DFT (r2SCAN) run on TaBiSrO6 [P-31c] finished: shear modulus of elasticity = 39.2 GPa, modulus of elasticity = 103 GPa, Poisson coefficient = 0.31, crystallographic density Dx = 6.92 g/cm^3, bulk modulus = 77.6 GPa, elastic anisotropy (universal index) = 1.2
DFT (r2SCAN) run on Rh6VTi5 [Immm] finished: shear modulus of elasticity = 78.9 GPa, modulus of elasticity = 210 GPa, Poisson coefficient = 0.33, crystallographic density Dx = 8.61 g/cm^3, bulk modulus = 204 GPa, elastic anisotropy (universal index) = 0.42
r²SCAN+U run on LuCrO4 [I4122] finished: shear modulus of elasticity = 55.3 GPa, modulus of elasticity = 148 GPa, Poisson coefficient = 0.33, crystallographic density Dx = 6.39 g/cm^3, bulk modulus = 147 GPa, elastic anisotropy (universal index) = 1.5
r²SCAN+rVV10 run on MgY4Se7 [Cm] finished: shear modulus of elasticity = 33.1 GPa, modulus of elasticity = 85.3 GPa, Poisson coefficient = 0.29, crystallographic density Dx = 5.18 g/cm^3, bulk modulus = 67.2 GPa, elastic anisotropy (universal index) = 0.35
DFT (r2SCAN) run on FeMnB [Cmcm] finished: shear modulus of elasticity = 130 GPa, modulus of elasticity = 320 GPa, Poisson coefficient = 0.23, crystallographic density Dx = 7.09 g/cm^3, bulk modulus = 200 GPa, elastic anisotropy (universal index) = 0.17
r²SCAN+rVV10 run on C9H12OS5 [P-1] finished: shear modulus of elasticity = 6.5 GPa, modulus of elasticity = 16.7 GPa, Poisson coefficient = 0.27, crystallographic density Dx = 1.68 g/cm^3, bulk modulus = 11.7 GPa, elastic anisotropy (universal index) = 2.5
DFT (r2SCAN) run on RhNiY2 [Fm-3m] finished: shear modulus of elasticity = 38.4 GPa, modulus of elasticity = 102 GPa, Poisson coefficient = 0.33, crystallographic density Dx = 7.19 g/cm^3, bulk modulus = 103 GPa, elastic anisotropy (universal index) = 0.05
r²SCAN+rVV10 run on PdCs2Se2 [Immm] finished: shear modulus of elasticity = 10.8 GPa, modulus of elasticity = 29.0 GPa, Poisson coefficient = 0.35, crystallographic density Dx = 5.56 g/cm^3, bulk modulus = 30.5 GPa, elastic anisotropy (universal index) = 11
DFT (r2SCAN) run on W6Fe6C [Fd-3m] finished: shear modulus of elasticity = 134 GPa, modulus of elasticity = 344 GPa, Poisson coefficient = 0.28, crystallographic density Dx = 14.4 g/cm^3, bulk modulus = 265 GPa, elastic anisotropy (universal index) = 0.00
DFT (r2SCAN) run on SnTi4Se8 [R-3m] finished: shear modulus of elasticity = 27.0 GPa, modulus of elasticity = 65.5 GPa, Poisson coefficient = 0.21, crystallographic density Dx = 4.91 g/cm^3, bulk modulus = 35.4 GPa, elastic anisotropy (universal index) = 1.3
DFT (r2SCAN) run on Zn2AgPt [Fm-3m] finished: shear modulus of elasticity = 32.6 GPa, modulus of elasticity = 91.1 GPa, Poisson coefficient = 0.40, crystallographic density Dx = 12.2 g/cm^3, bulk modulus = 150 GPa, elastic anisotropy (universal index) = 9.5
r²SCAN+U run on Cr2ZnO6 [C2/m] finished: shear modulus of elasticity = 25.2 GPa, modulus of elasticity = 65.2 GPa, Poisson coefficient = 0.30, crystallographic density Dx = 3.97 g/cm^3, bulk modulus = 41.0 GPa, elastic anisotropy (universal index) = 3.7